DFT results

At the DFT-PBEsol level, a neutral H interstitial in MnRu2As (Fm-3m) (32-atom cell, from the pure elements) shows a ΔE<sub>f</sub> of 1.13 eV.
At the DFT-HSE06 level, a (100)-oriented surface of NSb<sub>2</sub>Sr<sub>4</sub> (I4/mmm, tetragonal) (12.6 Å film) shows a calculated band gap of 0.00 eV.
According to DFT-PBEsol, Co<sub>3</sub>Hf<sub>2</sub>Zr (P4/mmm, tetragonal) (remark: without LO-TO splitting) has a highest optical phonon frequency at Γ of 193 cm^-1.
According to DFT (LDA), B2 ScZn (Pm-3m, cubic) has an electronic density of states near the Fermi level (within about 0.2 eV) of 1.001 states/eV per atom and an average electron speed at the Fermi level of 3.251 10⁵ m/s.
At the DFT-r2SCAN level, the neutral Se vacancy in CsGaSe<sub>2</sub> (C2/c, monoclinic) (32-atom cell, from the pure elements) shows a ΔE<sub>f</sub> of 2.42 eV.
According to r2SCAN+D3(BJ), a sheet of HfSbTe4 (C2/m) (1 layer) has a work function φ of 5.34 eV.
According to DFT-PBEsol, a (110)-oriented surface of ordered Hf<sub>0.2</sub>Zr<sub>0.8</sub>Zn (P4/mmm, tetragonal) (9.3 Å film) has a surface energy σ of 1.92 J m⁻².
According to DFT-PBEsol, a Hf-for-Ti substitution in NTiZr<sub>3</sub> (R-3m, rhombohedral) (1 in 7) has an electronic density of states near the Fermi level (within about 0.4 eV) of 0.903 states/eV per atom.
According to MACE-MPA-0 (machine-learned potential), a (010)-oriented surface of Co<sub>2</sub>IrW (Cmcm, orthorhombic) (8.9 Å film) has a surface energy σ of 3.00 J m⁻².
According to MACE-MPA-0 (machine-learned potential), an Au-for-Pd substitution (next to 2 Cr, 8 Pd and 2 Zn) in CrPd<sub>6</sub>Zn (Pmmm, orthorhombic) (1 in 24) has a ΔE<sub>sub</sub> of -0.04 eV.
According to MACE-MPA-0 (machine-learned potential), Pb<sub>7</sub>RuSn (P-6, hexagonal) has an isotropic shear modulus μ (Hill approximation) of 7.86 GPa, an E<sub>VRH</sub> of 22.19 GPa, a highest phonon frequency at q = 0 for the cell used in the calculation of 117.9 cm^-1, a ν (Hill average) of 0.411, a longitudinal wave velocity of the polycrystalline aggregate of 2.197 km s⁻¹ and a v<sub>t</sub> (polycrystal) of 0.855 km s⁻¹.
According to DFT-r2SCAN, a (110) film of MgInSnBi (about 7 Å thick (on the ordered crystal's own axes)) has an electronic density of states near the Fermi level (within about 0.2 eV) of 0.532 states/eV per atom.